Sc5CoAg4 (P4/mmm), (110) surface, 4.6 Å film
functional: PBEsol
density of states within about 0.2 eV of the Fermi level: 1.023 states/eV per atom
largest spin moment on one atom: 0.000 μB

Sc2ZrS (C2/m)
functional: MACE-MPA-0 (machine-learned potential)
bulk modulus: 89 GPa

ZnCd4S4Te (Cm), neutral Vac(Cd) (site 1 of 4), 30-atom cell
functional: r2SCAN
mean outward shift of the defect site's first shell of neighbours: -0.171 Å
largest shift of a host atom: 0.323 Å

Hf2Ti5C2N5 (P-1), S(N) (next to 6 Ti), 1 in 10
functional: HSE06
substitution energy: 2.02 eV